When the reaction C2H3O2* + NH3 → AcOH + NH2* at a full inhibitor layer of acetic acid (bound by AcOH + OH* → C2H3O2* + H2O; 0.7 per nm²) on SiOCH, modeled as methylated amorphous SiO2 with 2.8 Si-CH3 and 1.4 OH per nm² (cell footprint 1.45 nm²) is calculated with rev-vdW-DF2//r2SCAN+rVV10 (remark: r2SCAN+rVV10 missed its lab check on layers' densities and losses; one patch of a glass that a learned potential made; the slab may have a lower form), the activation barrier (from the adsorbed state) is 0.62 eV, the transition-state energy (relative to the separated reactants) is 0.27 eV, the reaction energy (from the separated reactants to the adsorbed products) is -0.12 eV, the reaction energy (from the separated reactants to the separated products) is 0.35 eV and the desorption energy of the gaseous product is 0.46 eV.

When the reaction GeH3* → GeH* + H2(g) (elimination from an adsorbed fragment; the group's H leaves with one of its own H atoms) at the two atoms of one dimer (Si-GeH3 and Si-H) on H-terminated Si(001)-(2×1) except at the reaction site (cell cross-section 2.36 nm² parallel to the surface) is calculated with RPBE//r2SCAN+rVV10 (remark: not checked against measurements; a higher saddle may lie on the way; the surface rearranged as it relaxed), the activation barrier is 1.63 eV and the reverse barrier (from the adsorbed products) is 0.38 eV.